* α-cristobalite SiO2(101) with a single-silanol surface concentration of 4.9 × 10¹⁴ cm⁻², reaction O-SiH(NMe2)2* + NH2 → O-SiH(NMe2)(NMeCH2)* + NH3 (hydrogen abstraction by a radical; following O-H* + SiH(NMe2)3 → O-SiH(NMe2)2* + HNMe2; the grafted Si is bonded to one O of the surface), 1.63 nm² cell: rev-vdW-DF2//r²SCAN+rVV10 (remark: not checked against measurements; depends by tenths of an eV on whether the radical is hydrogen-bonded; depends on whether the radical takes a hydrogen bond) E(TS) − E(adsorbed reactants) 0.02 eV, ΔE‡ relative to separated reactants -0.25 eV, activation barrier for the reverse reaction, starting from the adsorbed products 0.70 eV, overall kinetic barrier (largest E_later − E_earlier over all pairs of states, counting desorption) 0.17 eV
* bare (110) face of molybdenum, reaction Hf(NMe2)4 → C8H23HfN4* + H* (by C-H scission; Hf(NMe2)4 = tetrakis(dimethylamido)hafnium), 1.12 nm² cell: rev-vdW-DF2//r²SCAN+rVV10 (remark: r2SCAN+rVV10 missed its lab check on barriers) ETS − EIS, with the adsorbed state as initial state (IS) 0.42 eV, apparent barrier (transition state vs. separated reactants) -2.82 eV
* H-covered Si(001)-2×1, strained by −1.5% in its plane, reaction H* + H* → H2(g) (recombinative desorption) with one atom from each of two neighbouring top atoms that aren't dimerised (SiH-H and SiH-H), 2.29 nm² cell: RPBE//r²SCAN+rVV10 (remark: r2SCAN+rVV10 missed its lab check on barriers; a lower path may exist) barrier height 2.52 eV, Ea,rev (from adsorbed products) 2.64 eV
* 4H-polytype SiC(0001) otherwise covered by H, reaction C2H5* → H* + C2H4(g) (β-hydride elimination; the group's β H atom goes to the Si atom that bore the alkyl) at two neighbouring top atoms (Si-C2H5 and Si-H), 0.98 nm² cell: RPBE//r²SCAN+rVV10 (remark: not checked against measurements) barrier height 3.66 eV, Ea,rev (from adsorbed products) 2.86 eV
* fluorinated β-Ga2O3(010), with 2.9 terminal F and 8.7 bridging F per nm², etch step *GaF3 + HF(g) → *GaF3-F + H (on 1 O) (HF splitting its H-F bond), 1.37 nm² cell: rev-vdW-DF2//r²SCAN+rVV10 (remark: not checked against measurements; the surface is metastable, as it has a lower form) E(TS) − E(adsorbed reactants) 1.07 eV, E(TS) − E(separated reactants) -0.10 eV, backward barrier 0.64 eV
* Re(0001) at zero adsorbate coverage, etch step CCl4(g) → CCl3 (on 2 Re) + Cl (on 3 Re), where the CCl3 is held only through its Cl, with no bond from its C to the surface (CCl4 breaking its C-Cl bond), 1.05 nm² cell: rev-vdW-DF2//r²SCAN+rVV10 (remark: not checked against measurements) forward activation barrier starting from the adsorbed reactant 0.04 eV, energy of the transition state relative to the isolated reactants -1.22 eV, effective barrier, defined as the largest rise from any state to a later state 0.04 eV
* β-Si3N4(0001) surface with 6.0 NH2/nm² and 6.0 NH/nm², reaction N-H* + Ru(EtCp)2 → N-Ru(EtCp)* + EtCpH (first ligand exchange), 1.50 nm² cell: r²SCAN+rVV10 (remark: this method missed its lab check on barriers) surface reaction barrier from the adsorbed reactant, E_act 2.93 eV, apparent activation energy (TS relative to the separated reactants) 2.19 eV, Ea,rev (from adsorbed products) 0.68 eV, overall kinetic barrier for reaction and desorption (largest cumulative climb between any state and a later one) 2.93 eV
* hydroxylated wurtzite ZnO(0001) with 5.6×10¹⁴ cm⁻² bridging OH groups, reaction O-ZnEt* + O3 → O-Zn(CH2CH2-OOOH)* (oxidant's insertion; following O-H* + ZnEt2 → O-ZnEt* + C2H6; the grafted Zn is bonded to one O and one OH of the surface), 1.08 nm² cell: r²SCAN+rVV10 (remark: not checked against measurements; a higher saddle may lie on the way; a spin crossing wasn't calculated; an electron probably moves on adsorption; its electronic state is in doubt; one determinant describes ozone poorly; the polar slab has an unscreened field; the surface has already gained unpaired spins) surface reaction barrier from the adsorbed reactant, E_act 1.14 eV